Calculated properties

compound, symmetry, system, method, volume [Å³/atom]
MgB2ZrO6, R-3, -, MACE-MPA-0 (machine-learned potential), 10.3
CdZnSSe, Pmc2_1, -1.2% uniaxial strain parallel to [010], Stillinger-Weber (force field), 23.6
AlTaAs2I2, Pm, pressurized to 1 GPa, PBE+D3(BJ), 24.8
TiSiC2, P3m1, "ordered, space group P3m1, 38% unlike pairs", GGA-PBE, 11.8
Li4NCl, R-3m, -, GGA-PBE, 12.8
CsRbMg2F6, P-6m2, -, PET-MAD-S 1.6+D3(BJ) (machine-learned potential), 16.4
Ti8C5, R-3m, "(0001) biaxial strain, ε = -1.5%", r²SCAN, 12.1
PbSi5Ge6, P3m1, -1.5% uniaxial strain parallel to [0001], r²SCAN, 22.5
LiPt4Au2Cd, Pmmm, "(001) biaxial strain, ε = +2.4%", LDA, 15.5
GaAlP2, P-4m2, -, PBE+D3(BJ), 20.3
Ti4Al2CN, P-3m1, -1.5% biaxial strain in the (0001) plane, GGA-PBE, 13.3
CdSnO2, P4/nmm, -, rev-vdW-DF2, 20.1